Crystal; Space group; System; Theory; Remark; Result
triclinic W2SeS2Te; P1; -; DFT-LDA; -; orientationally averaged effective hole mass (harmonic average) 0.902 m0
β-barium hexafluorozirconate; -; +1.5% (001) biaxial strain; mBEEF; -; computed min. direct gap 7.146 eV
rhombohedral KNaSe; R-3m; -; SCAN0; -; computed bandgap energy 3.2 eV
trigonal LuKSe2; P-3m1; -2% (10-10) biaxial strain; r²SCAN; -; "E_strain 6.429 meV/atom; avg. in-plane stress (+ = tension) -1.877 GPa"
trigonal Zr3S2Se2Te2; P3m1; -; rev-vdW-DF2; -; formation energy per atom -1.4 eV atom⁻¹
rhombohedral Zn2V2C; R-3m; -; PET-OMat-S (machine-learned potential); -; K0 113 GPa
beta-NaFeO2-type magnesium silicon nitride; -; +1.6% (001) biaxial strain; GGA-PBEsol; -; mean atomic volume 11 Å^3/atom
cubic AlCuNiTi; F-43m; pressurized to 8 GPa; BEEF-vdW; -; "electronic density of states near the Fermi level (within about 0.2 eV) 0.500 states/eV per atom; mean Fermi speed 3.104 10⁵ m/s"
triclinic Ag4TeS7; P1; -; PBEsol+D3(BJ); doubtful: it includes the strain energy of another functional's geometry; formation energy per atom -0.1 eV atom⁻¹
tetragonal NiPdSi; P4/nmm; -; HSE; -; mean atomic volume 12 Å^3/atom
cubic HgMg3Te4; P-43m; -; PET-OMAD-S (machine-learned potential); -; mean atomic volume 34 Å^3/atom
trigonal Ta2C (tantalum hemicarbide); P-31m; -; GGA-PBEsol; -; electronic density of states near the Fermi level (within about 0.2 eV) 0.365 states/eV per atom